{"compound": "wurtzite AlN", "space_group": "P63mc", "system": "P on N's site, charge +1, spin 1/2, about C3v symmetry, nucleus: Al with 4 N at 1.86 to 1.92 Å, 4.79 Å from the atom with the most spin, mean of 3 alike", "method": "r2SCAN on HSE06 geometries", "remark": "the sign means little, as η is near 1", "quadrupole coupling eQVzz/h of ²⁷Al [MHz]": 5.21}
{"compound": "alpha-Al2O3", "space_group": "R-3c", "system": "C on O's site next to N on O's site, charge +1, spin 1, about C1 symmetry, nucleus: Al with 5 O at 1.86 to 1.99 Å and 1 C at 2.02 Å, 2.02 Å from the atom with the most spin", "method": "HSE", "remark": "the ground state is unsure; the sign means little, as η is near 1", "quadrupole coupling eQVzz/h of ²⁷Al [MHz]": -4.50, "field-gradient asymmetry η": 0.91}